Computed values

HSE06@PBE gives the (10-11) surface of PbSb2O6-type SrSb2O6 (space group P-31m) (14.0 Å film) a VBM depth below vacuum of 8.2 eV. PET-OMat-S (machine-learned potential) predicts that Al substituting for Ge in SnGeO4 (space group Cmmm) (1 in 4) has a substitution energy E_sub of -1.8 eV. LDA gives Al₄SSe₂Te (space group P3m1, No. 156) a calculated largest energy gap near the Fermi level of 0.524 eV and a calculated E_LUMO − E_HOMO of 0.524 eV. PET-OMAD-S+D3(BJ) (machine-learned potential) gives S₃TeW₂ (space group Pmn2₁, No. 31) a Hill shear modulus of 51.85 GPa, a Young's modulus (Voigt–Reuss–Hill average) of 128.4 GPa and a Poisson's ratio νH in the Hill approximation of 0.238. PBEsol gives the (010) surface of TaNbN2 (space group Pmm2) (10.3 Å film) a vacuum work function of 4.3 eV. PBE predicts that the (11-20) surface of CdZnSSe (space group P3m1) (4.1 Å film) has an electron affinity of 3.6 eV. PBE gives a neutral sulfur-site vacancy (VS) (site 2 of 3) in Ge₄S₇Se (space group R3m, No. 160) (24-atom cell, from the pure elements) (remark: doubtful: it includes the strain energy of another functional's geometry) a formation energy E_f of 0.6 eV. LDA gives Au substituting for Co (4-fold site) in Ti4Co7Ge6 (space group Im-3m) (14.3% Au) a DOS near EF (about ±0.4 eV) of 0.806 states/eV per atom, a M_tot per cell of 0.008 μ_B and a maximum local spin moment of 0.004 μ_B. r²SCAN predicts that the intermetallic WMo₂ (100) surface (space group Fmmm, No. 69) (4.7 Å film) has a calculated electronic band gap of 0.0 eV. PET-MAD-S 1.6+D3(BJ) (machine-learned potential) predicts that Ga3Te2Se (space group Cm) has a mean atomic volume of 29 Å3/atom. LAK predicts that a cadmium atom occupying an indium lattice site (CdIn) in InLiO (indium lithium oxide) (space group P4/mmm, No. 123) (under -1.5% of biaxial strain in the (001) plane (on the ordered crystal's own axes), 1 in 8) (remark: doubtful: it includes the strain energy of another functional's geometry) has a substitution energy E_sub of 0.5 eV. LDA gives a neutral lanthanum antisite on the magnesium site (LaMg) in intermetallic Mg₃La₃TlGa₂ (space group P3, No. 143) (27-atom cell) a calculated E_LUMO − E_HOMO of 0.000 eV.